Calculated properties

ordered Ba0.5Ca0.5LaSe2 [P2/m, #10] by r2SCAN+rVV10 → formation energy -2.25 eV/atom
In4Ga5Sn [P4/nmm] by r2SCAN → volume 23.1 Å³/atom
Ca2Rh2O7 [Fd-3m, #227] by r2SCAN → mean Bader basin volume (Ca) 11.4 Å³, mean Bader basin volume (Rh) 10.3 Å³, mean Bader basin volume (O) 12.6 Å³
Sr2Ca2Mg3 [Cmmm, #65] by r2SCAN → quadrupole coupling size (Ca) 0.716 MHz, highest NQR line (Ca) 0.146 MHz
HgRuF5 [C2/c, #15] by r2SCAN+rVV10 shifted to the HSE06 gap → refractive index at 589 nm (at 6° from b) 1.94, refractive index at 589 nm (at 13° from c) 2.23, refractive index at 589 nm (at 25° from a) 3.17
HfW2Mn9 [R-3m, #166] by r2SCAN → formation energy 0.12 eV/atom
Rb4HBr2Cl [P2/m, #10] by r2SCAN+rVV10 → field gradient Vzz (H) -0.01 ×10²¹ V/m², field gradient's asymmetry (H) 0.09, quadrupole coupling size (H) 0.0007 MHz, highest NQR line (H) 0.0006 MHz, field gradient Vzz (Cl) -0.61 ×10²¹ V/m², field gradient's asymmetry (Cl) 0.50
AuTa2S6 [C2/m, #12] by r2SCAN+rVV10 → states at the Fermi level per eV per atom of its element (Au 5d) 0.28, states at the Fermi level per eV per atom of its element (Ta 5d) 0.35, states at the Fermi level per eV per atom of its element (S 3p) 0.17
RbNpI4 [P-1] by r2SCAN+rVV10 → calculated band gap 1.66 eV
Ba4As2O [P2_1/m, #11] by r2SCAN+rVV10 → distance to the next valence band 0.18 eV
IrSe2 [Pnma] by r2SCAN → states at the Fermi level per eV per atom of its element (Ir 5d) 0.26, states at the Fermi level per eV per atom of its element (Se 4p) 0.22
NaLaNiH6 [P3m1, #156] by r2SCAN shifted to the HSE06 gap → refractive index at long wavelengths 2.64, electronic permittivity 6.95, refractive index at 589 nm 3.86, birefringence at long wavelengths 0.388, birefringence at 589 nm 1.597, onset of direct absorption at 1 per μm 2.01 eV